Simulation summary

Al2MgSiN4 (Pmn2_1) by r2SCAN -> shear modulus μ 123 GPa, E 306 GPa
Au2Pt3Ni2 (I4/mmm) by r2SCAN -> shear modulus μ 53 GPa, E 146 GPa
Ru4Ti3Si (Im-3m) by r2SCAN -> shear modulus μ 132 GPa, E 336 GPa
BiRh2Sb (Pmn2_1) by r²SCAN+rVV10 -> shear modulus μ 55 GPa, E 146 GPa
CdMgAsCl (I2_12_12_1) by r²SCAN+rVV10 -> shear modulus μ 8 GPa, E 23 GPa
Yb4LiNaRb2I12 (C2/m) by r²SCAN+rVV10 -> shear modulus μ 7 GPa, E 17 GPa
V2W2O11 (Pnma) by r2SCAN -> shear modulus μ 26 GPa, E 58 GPa
Hf3ZrS8 (R-3m) by r²SCAN+rVV10 -> shear modulus μ 34 GPa, E 82 GPa
SrCs2O2 (R-3m) by r2SCAN -> shear modulus μ 8 GPa, E 22 GPa
SnGeSe2 (Pmc2_1) by r²SCAN+rVV10 -> shear modulus μ 21 GPa, E 50 GPa
Cu3Pt2Mn2 (C2/m) by r2SCAN -> shear modulus μ 60 GPa, E 161 GPa
Bi2NiNd5 (Pbam) by r2SCAN -> shear modulus μ 27 GPa, E 70 GPa
Ac2TiO5 (Pna21) by r2SCAN -> shear modulus μ 48 GPa, E 123 GPa
Hg2ZnBr2Cl2 (C2) by r²SCAN+rVV10 -> shear modulus μ 8 GPa, E 21 GPa
Ra3Ge2Si2Se (Ima2) by r²SCAN+rVV10 -> shear modulus μ 22 GPa, E 54 GPa
Ga3AsO6 (R3m) by r²SCAN+rVV10 -> shear modulus μ 34 GPa, E 93 GPa
CuNaO2 (Cmcm) by r2SCAN -> shear modulus μ 27 GPa, E 69 GPa
FeNi2O4 (Fd-3m) by r2SCAN -> shear modulus μ 60 GPa, E 163 GPa
V2Al3AgO10 (R-3m) by r²SCAN+rVV10 -> shear modulus μ 43 GPa, E 112 GPa
SnPbTe2 (P4/mmm) by r²SCAN+rVV10 -> shear modulus μ 29 GPa, E 73 GPa
GaBe2PN4 (Pnma) by r2SCAN -> shear modulus μ 162 GPa, E 391 GPa
Ni (Fm-3m) by r2SCAN -> shear modulus μ 110 GPa, E 283 GPa [expt.: shear modulus = 80 GPa, Young's modulus = 207 GPa (fcc, average)]
Y4RhSe3 (I-43m) by r2SCAN -> shear modulus μ 42 GPa, E 105 GPa
NbCuO4 (I4_1md) by r2SCAN -> shear modulus μ 83 GPa, E 219 GPa